DFT results

Formula  Case  Method  F–Ti bond length [Å]  Adsorbate–substrate bond distance d(F–Ti) [Å]  Δz above the uppermost heavy atom of the adsorbate-free surface [Å]
clean TiN(100)  F atom (bonded to Ti, and to Ti of the surface; one of 4 alike) of intact adsorbed TiF4, coverage 0.86 per nm²  r²SCAN+rVV10  1.94  2.11  2.0